Crystal	Space group	Case	Theory	E_surf [J m⁻²]
CSi3	P3m1	(11-20) facet, 8.4 Å thick	PET-OMAD-S (machine-learned potential)	0.78